{"compound": "Ta", "space_group": "Im-3m", "system": "He_i diffusion", "method": "RPBE on rescaled r2SCAN geometries", "remark": "not checked against measurements", "3D migration energy barrier E_m without zero-point correction [eV]": 0.08, "E_m for 3D diffusion (incl. r2SCAN ZPE) [eV]": 0.07}
{"compound": "CoSi", "space_group": "P2_13", "system": "Br_i diffusion, along the migration path, Br displaces a host Co atom and occupies its site", "method": "DFT (r2SCAN)", "remark": "not checked against measurements; the small cell strains the interstitial, raising its energy; the small cell strains the saddle, raising its energy; an unconverged hop may be higher", "3D migration energy barrier E_m without zero-point correction [eV]": 1.02, "ZPE-corrected migration barrier for 3D diffusion [eV]": 1.01}